Computed values

| Compound | System | Functional | Remark | Result |
|---|---|---|---|---|
| Pd cluster with 3 atoms on H-covered Si(111), at one H per top Si atom | most stable structure found, including reactions with the surface | rev-vdW-DF2 | the same calculation in r2SCAN+rVV10 missed its lab check; it reacts with the surface, and a lower structure may well be missing | binding energy per atom against isolated adatoms (positive if bound) 0.24 eV; energy per atom relative to the bulk metal 0.75 eV; binding energy per atom against free atoms (positive if bound) 3.27 eV |
| a 4-atom Nb cluster on bare TiN(100) | lowest form found, unreacted with the surface | r2SCAN+rVV10 | this method missed its lab check; a much lower form may have been missed | binding energy per atom against isolated adatoms (positive if bound) 2.03 eV; energy to detach one atom as an isolated adatom 3.68 eV; energy per atom relative to the bulk metal 1.50 eV; binding energy per atom against free atoms (positive if bound) 5.26 eV; energy to split into adsorbed clusters of 2 and 2 atoms 3.02 eV |
| Sn_2 cluster adsorbed on Ru(0001) | lowest-lying isomer found, unreacted with the support | RPBE | the same calculation in r2SCAN+rVV10 missed its lab check | binding energy per atom against isolated adatoms (positive if bound) 0.07 eV; energy to detach one atom as an isolated adatom 0.13 eV; binding energy per atom against free atoms (positive if bound) 3.94 eV |
| a 3-atom Ta cluster on α-cristobalite SiO2(101) with 4.9 F per nm² | lowest form found, unreacted with the surface | r2SCAN+rVV10 | this method missed its lab check; rests on an intact structure that is metastable against reacting with the surface; the flat form isn't level | binding energy per atom against isolated adatoms (positive if bound) 3.72 eV; energy per atom relative to the bulk metal 4.36 eV; binding energy per atom against free atoms (positive if bound) 3.95 eV |
| Ni_6 cluster on the clean Ta-terminated θ-TaN(0001) surface | lowest-lying isomer found, unreacted with the support | RPBE | the same calculation in r2SCAN+rVV10 missed its lab check | binding energy per atom against isolated adatoms (positive if bound) 0.05 eV; energy to detach one atom as an isolated adatom 0.26 eV; energy per atom relative to the bulk metal -0.48 eV; binding energy per atom against free atoms (positive if bound) 4.61 eV; energy to split into adsorbed clusters of 4 and 2 atoms 0.44 eV; energy to split into adsorbed clusters of 3 and 3 atoms 0.38 eV |
| Sb_5 cluster adsorbed on Ti(0001) | lowest-lying isomer found, unreacted with the support | DFT-PBEsol | the same calculation in r2SCAN+rVV10 missed its lab check; the program warned about an electronic state; the slab's magnetism may be an artefact | binding energy per atom against isolated adatoms (positive if bound) -0.03 eV; energy to detach one atom as an isolated adatom -0.03 eV; binding energy per atom against free atoms (positive if bound) 4.81 eV; energy to split into adsorbed clusters of 3 and 2 atoms -0.13 eV |
| cluster of 6 Sn atoms on the bare (0001) surface of α-Al₂O₃ | lowest-lying isomer found, unreacted with the support | rev-vdW-DF2 | the same calculation in r2SCAN+rVV10 missed its lab check | binding energy per atom against isolated adatoms (positive if bound) 1.05 eV; energy to detach one atom as an isolated adatom 1.43 eV; energy to split into adsorbed clusters of 4 and 2 atoms 1.51 eV; energy to split into adsorbed clusters of 3 and 3 atoms 1.08 eV |
| Ir_2 on single-layer MoS₂ | lowest-lying isomer found, unreacted with the support | HSE06+D3(BJ)//r2SCAN+rVV10 | the same calculation in r2SCAN+rVV10 missed its lab check; rests on an intact structure that is metastable against reacting with the surface | binding energy per atom against isolated adatoms (positive if bound) 0.57 eV; energy to detach one atom as an isolated adatom 1.14 eV; binding energy per atom against free atoms (positive if bound) 3.66 eV |